Calculated properties

HSE06 on r²SCAN geometries run on amorphous In-Ga oxide (In:Ga = 1:1), O atom (bonded to 1 In and 2 Ga; 3.86 Å from the defect) at an O vacancy with one H 4.3 Å away (charge -1; as H on metal; the missing O was bonded to 1 In and 2 Ga; the metals nearest to the vacant site are Ga at 1.6 Å, Ga at 1.7 Å, In at 1.8 Å, Ga at 2.7 Å and Ga at 4.2 Å) (remark: such values missed their lab check; a learned potential made the glass; metals trap two of the electrons, and in HSE06 such forms are almost never as stable as charge +1) finished: C_Q(¹⁷O) = 4.08 MHz